rev-vdW-DF2 gives Cl2 adsorbed on bare Ir(111) (coverage 0.98 per nm², reacted: split into 2 × Cl (on Ir), 1 Cl-Cl bond opened) (remark: the same calculation in r2SCAN+rVV10 missed its lab check) a reactive adsorption energy E_ads vs. gas-phase adsorbate (more negative = stronger binding) of -3.41 eV.